Calculated properties

Ca-Ti co-doped wurtzite AlN with 8.33% Ca and 8.33% Ti on the cation sites ((0001)-oriented film at +3% epitaxial strain, biaxial, one Al40Ca4Ti4N48 special quasirandom structure, uniform switching through the hexagonal layered (h-BN-type) phase) was studied in r²SCAN+rVV10, where its transition-state cell volume normalised by the number of cation sites equals 20.13 Å^3, its axial ratio c/a of the saddle-point configuration equals 1.323 and its calculated bandgap energy (at the transition state) equals 1.33 eV. Within hybrid DFT (HSE06), interstitial O near the Al2O3/Si(001) interface (1.9 Å into the Si from interface 2, the lower (001) face of Si against Al2O3, bonded to 2 Si at charge 0, bonded to 2 Si at charge -2, Fermi level at the VBM of Si, against O2 molecules) (remark: one site in one model; includes a wider rearrangement of the stack; its rebonding leaves an atom further out short of a bond; not converged with the cell's size; its depth differs with its charge; not checked against measurements) is found to have a defect formation energy in charge state -2 of -0.85 eV. The band of the antisymmetric Hf-O stretch of O bonded to two Hf and Mo (mixed with the skeletal bend at Mo bonded to Cl and five O; skeletal bend at Hf bonded to seven O; one mode per cell) at the reacting site before the step O-H* + O-MoO2Cl* → (O)2MoO2* + HCl (earlier: MoO2Cl2 binds at O-H and loses Cl as HCl) on hydroxylated m-HfO2(001) surface at a bridging OH coverage of 7.6 nm⁻² (1.1 nm² surface cell) was studied in DFT (PBEsol) (remark: such values missed their lab check in r2SCAN+rVV10; less sure, as it couples to atoms that were held), where its harmonic frequency equals 642 cm⁻¹. C_{O} in monoclinic ZrO2 (P21/c) (O sublattice position coordinated by 4 Zr atoms, mean separation 2.21 Å, total spin magnetization 1 μB (charge state +1), 0 μB (charge state 0), metastable state of the +1 defect) was studied in HISS (remark: one charge is never the lowest (negative U); such values missed their lab check), where its Eem for electron capture at q = +1 (vertical, if radiative) equals 1.38 eV and its vertical optical transition energy for electron ionization at q = 0 equals 3.85 eV.